Simulation summary

amorphous HfOF2, reaction Hf* + 4 F* + 3 Sn(acac)2(g) → Hf vacancy + HfF(acac)3(g) + 3 SnF(acac)(g) at a top Hf atom (originally bonded to 6 F), 1.39 nm² cell by RPBE//r2SCAN+rVV10 (remark: r2SCAN+rVV10 missed its lab check on which materials etch; one site of one small amorphous model) => overall reaction energy per removed atom 0.04 eV
anatase TiO2(101) fluorinated to 10.3 F per nm², reaction Ti* + 4 F* + 2 SiI4(g) → Ti vacancy + TiF2I2(g) + 2 SiFI3(g) at a top Ti atom (originally bonded to 4 O and 2 F), surface unit cell of 1.16 nm² by HSE06-D3(BJ)//r2SCAN+rVV10 (remark: r2SCAN+rVV10 missed its lab check on which materials etch) => overall reaction energy per removed atom 3.36 eV
GaF3 bulk [R-3c], etch reaction GaF3(s) + 3 CF3COOH(g) → Ga(CF3COO)3(g) + 3 HF(g) by ωB97M-V//r2SCAN+rVV10 (remark: only r2SCAN+rVV10 has a lab check's verdict) => overall reaction energy per removed atom 2.28 eV
HfF4 (100) surface, reaction Hf* + 4 F* + 3 NH3(g) → Hf vacancy + HfF(NH2)3(g) + 3 HF(g) at a top Hf atom (originally bonded to 6 F), surface unit cell of 1.52 nm² by ωB97M-V//r2SCAN+rVV10 (remark: r2SCAN+rVV10 missed its lab check on which materials etch) => overall reaction energy per removed atom 7.21 eV
ZnF2 bulk [P42/mnm], etch reaction ZnF2(s) + 2 CH3COOH(g) → Zn(CH3COO)2(g) + 2 HF(g) by RPBE//r2SCAN+rVV10 (remark: only r2SCAN+rVV10 has a lab check's verdict) => overall reaction energy per removed atom 1.08 eV
HfF4 (-111) surface, reaction Hf* + 4 F* + Ga(NMe2)3(g) → Hf vacancy + HfF3(NMe2)(g) + GaF(NMe2)2(g) at a top Hf atom (originally bonded to 6 F), surface unit cell of 1.78 nm² by ωB97M-V//r2SCAN+rVV10 (remark: r2SCAN+rVV10 missed its lab check on which materials etch) => overall reaction energy per removed atom 3.35 eV
chlorinated m-HfO2(-111) with 9.2 Cl/nm², reaction Hf* + 4 Cl* + PF3(g) → Hf vacancy + HfCl4(PF3)(g) at a top Hf atom (originally bonded to 4 O and 3 Cl), surface unit cell of 1.31 nm² by rev-vdW-DF2//r2SCAN+rVV10 (remark: not checked against measurements; includes the strain of a crowded layer; may include a rearrangement of the surface) => overall reaction energy per removed atom 0.61 eV
bulk LaCl3 [P63/m], etch reaction LaCl3(s) + HBr(g) → LaCl2Br(g) + HCl(g) by RPBE//r2SCAN+rVV10 (remark: only r2SCAN+rVV10 has a lab check's verdict) => overall reaction energy per removed atom 1.45 eV